First-principles data

Crystal, Method, Remark, Result
Co diffusion along the Σ19 (331)[1-10] symmetric tilt grain boundary in fcc Cu, DFT (PBEsol), the same calculation in r2SCAN missed its lab check, "activation energy including any defect formation (along [1-10]) 1.37 eV; activation energy including any defect formation (along [11-6]) 1.41 eV; activation energy in the easiest direction minus the bulk's -0.99 eV; activation energy in the easiest direction minus the bulk's, plus the segregation energy -0.99 eV"
Pd diffusion along the (10-12)[1-210] symmetric tilt grain boundary in hcp Ru, RPBE, the same calculation in r2SCAN missed its lab check, "activation energy including any defect formation (along [1-210]) 3.57 eV; activation energy including any defect formation (along [10-1-1]) 3.94 eV; activation energy in the easiest direction minus the bulk's -1.06 eV; activation energy in the easiest direction minus the bulk's, plus the segregation energy -1.38 eV"
Te diffusion along the Σ5 (310)[001] symmetric tilt grain boundary in fcc Rh, RPBE, the same calculation in r2SCAN missed its lab check, activation energy including any defect formation (along [1-30]) 1.69 eV